Calculated properties

We ran DFT-PBE on Heusler Ni2MnGe [Fm-3m] (at 10 GPa) and found that its mean density of states in a window of roughly ±0.2 eV centred on EF is 0.663 states/eV per atom, its avg. Fermi velocity vF is 4.024 10⁵ m/s, its spin polarisation in the vicinity of the Fermi level is -26.00 % and its largest atomic spin magnetic moment is 3.320 μB.

When SiSn [I-4m2] is calculated with rSCAN, the mean density of states in a window of roughly ±0.2 eV centred on EF is 0.384 states/eV per atom and the avg. Fermi velocity vF is 12.75 10⁵ m/s.

When TiNbCSi [R3m] (on the lattice of HfNbCSi) is calculated with DFT-PBEsol, the mean density of states in a window of roughly ±0.2 eV centred on EF is 0.697 states/eV per atom and the avg. Fermi velocity vF is 3.609 10⁵ m/s.

When half-Heusler CoMnTe is calculated with DFT-PBE, the mean density of states in a window of roughly ±0.2 eV centred on EF is 0.449 states/eV per atom, the avg. Fermi velocity vF is 4.309 10⁵ m/s, the spin polarisation in the vicinity of the Fermi level is 99.99 % and the largest atomic spin magnetic moment is 3.425 μB.

We ran DFT-PBEsol on PbNi2ZrCa [Cmmm] (at 2 GPa) (remark: doubtful: the k-mesh, or the interpolation on it, may be too coarse) and found that its mean density of states in a window of roughly ±0.2 eV centred on EF is 0.538 states/eV per atom.

When GaPd2Sb [Pmn2_1] (on the lattice of Ni2GaSb) is calculated with vdW-DF-cx, the mean density of states in a window of roughly ±0.2 eV centred on EF is 0.214 states/eV per atom.

We ran DFT-PBE on Pt2Ni2SiGe3 [Pm] (-1% biaxial strain in the (001) plane) and found that its mean density of states in a window of roughly ±0.2 eV centred on EF is 0.360 states/eV per atom.

We ran DFT-PBEsol on AgCu3InBi [P-6m2] and found that its mean density of states in a window of roughly ±0.2 eV centred on EF is 0.335 states/eV per atom.

We ran DFT-r2SCAN on WTiSi4 [Amm2] (-1.2% uniaxial strain along [001]) and found that its mean density of states in a window of roughly ±0.2 eV centred on EF is 0.492 states/eV per atom, its strain energy is 1.030 meV per atom and its σ_uniaxial (tensile > 0) is -2.272 GPa.

We ran LDA (VWN) on SnPtTe4 [P2/m] (-3% biaxial strain in the (010) plane) (remark: doubtful) and found that its mean density of states in a window of roughly ±0.2 eV centred on EF is 0.413 states/eV per atom.

When Sb3AlPAs3 [Pm] (on the lattice of In3AlPAs3) is calculated with DFT-PBEsol, the mean density of states in a window of roughly ±0.2 eV centred on EF is 0.397 states/eV per atom.

We ran DFT (LDA) on Ni4PdFe3Mn2 [P4mm] and found that its mean density of states in a window of roughly ±0.2 eV centred on EF is 0.897 states/eV per atom, its spin polarisation in the vicinity of the Fermi level is -44.79 % and its largest atomic spin magnetic moment is 3.444 μB.